Calculated properties

crystal; case; functional; remark; result
α-cristobalite SiO2(101) with 4.9 single silanols per nm²; "O atom (in Cl2HO3Si; bonded to 2 O) of the adsorbed product of the step O-SiHCl2* + O3 → O-SiCl2(OOOH)* (earlier: SiHCl3 binds at O-H and loses Cl as HCl), coverage 0.61 per nm²"; r²SCAN ΔSCF on r²SCAN+rVV10 geometries; "its lab check passed, but had no case like this; the product may have lower forms; less sure, as electrons probably drifted into a level that the hole pulls down"; "O 1s BE (vs. E_vac of the adsorbate-free surface, one-point calibration to experiment) 541.13 eV; O 1s core-level shift with respect to the substrate line 3.16 eV; core-hole screening contribution to the O 1s BE shift relative to the substrate signal -0.24 eV"
aminated m-HfO2(001) surface with bridging NH2 and bridging OH coverages of 3.8 and 3.8 nm⁻², respectively; "O atom (bonded to Mo; accepting an H bond from N; one of 2 alike) of intact adsorbed MoO2Cl2, coverage 0.95 per nm²"; HSE06 ΔSCF on r²SCAN+rVV10 geometries; "its lab check passed, but had no case like this; the surface is metastable, as it has a lower form"; "O 1s BE (vs. E_vac of the adsorbate-free surface, one-point calibration to experiment) 535.35 eV; O 1s core-level shift with respect to the substrate line 0.66 eV"
monoclinic ZrO2(-111) hydroxylated to 4.5 bridged OH groups/nm²; O atom (bonded to C, and to Zr of the surface) of intact adsorbed benzaldehyde, coverage 0.75 per nm²; HSE06 ΔSCF on r²SCAN+rVV10 geometries; "its lab check passed, but had no case like this; a bond of the surface opens"; "O 1s BE (vs. E_vac of the adsorbate-free surface, one-point calibration to experiment) 535.39 eV; O 1s core-level shift with respect to the substrate line 0.76 eV"
hydroxylated wz-ZnO(0001) (5.6 μ-OH nm⁻²); "O atom (in OH; bonded to H, and to 3 Zn of the surface) of reacted HCOOH (split into OH (on Zn) and CHO (on O and Zn)), coverage 0.92 per nm²"; HSE06 ΔSCF on r²SCAN+rVV10 geometries; "the slab has an unscreened polarization field; the slab's own field lowers the top's lines by roughly 0.2 eV against the substrate's; other products may be lower"; "O 1s BE (vs. E_vac of the adsorbate-free surface, one-point calibration to experiment) 534.39 eV; O 1s core-level shift with respect to the substrate line 1.28 eV"
hydroxylated anatase TiO2 (001) facet with 4.7 singly coordinated OH groups per nm²; "surface O atom (bonded to H and Ti, and to Ti of the adsorbate; donating an H bond to O; 0.3 Å below the adsorbate-free surface's top heavy atom) beside the adsorbed product of the step O-TiF3* + H2O → O-TiF2(OH)* + HF (earlier: TiF4 binds at O-H and loses F as HF), coverage 0.78 per nm²"; HSE06 ΔSCF on r²SCAN+rVV10 geometries; "its lab check passed, but had no case like this; the real surface's full reconstruction is left out; the product may have lower forms"; "O 1s BE (vs. E_vac of the adsorbate-free surface, one-point calibration to experiment) 536.69 eV; O 1s core-level shift with respect to the substrate line 0.93 eV"
surface-hydroxylated (0001) α-Al2O3 (areal density of bridging OH = 15.3 nm⁻²); "O atom (in a molecule with no bond to the surface; bonded to P; accepting 2 H bonds from O) of intact adsorbed BuPO3H2, coverage 0.73 per nm²"; r²SCAN ΔSCF on r²SCAN+rVV10 geometries; its lab check passed, but had no case like this; "O 1s BE (vs. E_vac of the adsorbate-free surface, one-point calibration to experiment) 535.22 eV; O 1s core-level shift with respect to the substrate line 0.98 eV; O 1s BE shift from the substrate line (initial-state part only) 0.59 eV; core-hole screening contribution to the O 1s BE shift relative to the substrate signal 0.39 eV"
bare Ru(0001); O atom (bonded to C) of intact adsorbed COS, coverage 0.99 per nm²; PBEsol ΔSCF on r²SCAN+rVV10 geometries; "its lab check passed, but had no case like this; at best metastable, as a reacted form is lower"; O 1s binding energy (referenced to the Fermi level, calibrated to one measured line) 532.71 eV